First-principles data

Compound & Space group & Functional & Bulk modulus [GPa] \\
\hline
monoclinic holmium erbium selenide (Ho$_3$Er$_2$Se$_6$) & C2/m, monoclinic & r2SCAN+rVV10 & 74 \\
Co4Al3Si & P4/mmm & r2SCAN & 202 \\
monoclinic Y$_2$MgBe$_2$Si$_2$O$_{10}$ & P2$_1$/c, monoclinic & r2SCAN & 161 \\
KNaCa2Gd4Al2Ti2O16 & Cmm2 & r2SCAN & 118 \\